{"formula": "yttrium cobalt iron germanide (YCoFeGe2)", "sg": "I-4m2, No. 119", "xc": "MACE-MPA-0 (machine-learned potential)", "elastic constant C44 [GPa]": 71.44, "Poisson's ratio (Hill average)": 0.287, "longitudinal speed of sound in a polycrystal [km/s]": 5.370, "transverse speed of sound in a polycrystal [km/s]": 2.935, "elastic Debye temperature [K]": 386.8}
{"formula": "Lu2NiO4", "sg": "Fmmm", "xc": "HISS", "remark": "doubtful", "hole mass (harmonic mean over directions) [m_e]": 0.893}
{"formula": "intermetallic Cu7Tl", "sg": "Fm-3m, No. 225", "xc": "DFT-LDA", "density of states within about 0.2 eV of the Fermi level [states/eV per atom]": 0.234}
{"formula": "intermetallic Pd2Pt3Ni2", "sg": "I4mm, No. 107", "xc": "BLYP", "net moment [μB per atom]": 0.3}